First-principles data

Calculations on zinc-blende SiC with RPBE yield an energy relative to the P3m1 structure of -0.66 meV/atom.